DFT results

Compound & Symmetry & System & observed & Method & Remark & Result \\
\hline
MgSnGe2O6 & R3 & sheet, 2 layers & - & r2SCAN+SOC & doubtful & ionisation energy 6.2 eV \\
tantalum tungsten molybdenum phosphide (TaWMoP3) & R3 & substitutional vanadium impurity at the W site, 1 in 4 & - & DFT-r2SCAN & - & density of states within about 0.4 eV of the Fermi energy 0.454 states/eV per atom \\
tantalum palladium antimonide (TaPd9Sb2) & P4/mmm & - & - & DFT-PBEsol & - & density of states within about 0.4 eV of the Fermi energy 0.534 states/eV per atom \\
Cu3TaS3Te & R3m & neutral O interstitial (O_i), 32-atom cell, from the pure elements & - & SevenNet-l3i5 (machine-learned potential) & - & E_f -1.1 eV \\
Zr2AuAg & P4mm & neutral C interstitial, 32-atom cell, from the pure elements & - & DFT-HSE06 & doubtful: it includes the strain energy of another functional's geometry & E_f 0.6 eV \\
tantalum aluminum carbide (Ta3Al2C) & P4_132 & substitutional Hf impurity at the Ta site (Hf_Ta), 1 in 12 & - & DFT (LDA) & doubtful: it includes the strain energy of another functional's geometry & substitutional energy -0.2 eV \\
Ti5Ir6Zn & Immm & (001) surface, 12.3 Å film & - & r2SCAN+D3(BJ)-ATM & - & E_surf 2.8 J/m2 \\
intermetallic Nb3Ru4Al & P4/mmm & neutral Nb antisite on the Al site (Nb_Al), 32-atom cell, from the pure elements & - & DFT-r2SCAN & - & E_f 1.5 eV \\
molybdenum tin oxide (MoSn2O6) & P4_2/mnm & substitutional S impurity at the O site (S_O) (site 1 of 2), 1 in 24 & - & N12 & doubtful: the moment doesn't fit the electron count, so bands are partly filled on this k-mesh & total spin magnetic moment of the cell 6.847 Bohr magnetons; highest spin magnetic moment among all atomic sites 1.406 Bohr magnetons \\
Cs2AuBi & Cmcm & Te substituting for Bi, 1 in 8 & - & DFT-r2SCAN & - & substitutional energy -0.4 eV \\
LaIrSiN & P4/nmm & substitutional Ga impurity at the Si site (Ga_Si), 1 in 8 & - & BEEF-vdW & - & density of states within about 0.4 eV of the Fermi energy 0.353 states/eV per atom \\
gallium telluride (GaTe) & R-3m & - & GaTe (monoclinic, C2/m): density 5.44 g/cm³ & HSE06+D3 & - & unit-cell edge length a 4.091 angstrom; unit-cell edge length c 25.66 angstrom; density 5.286 g/cm3; average nearest-neighbor distance 2.553 angstrom; mean layer spacing 8.555 angstrom \\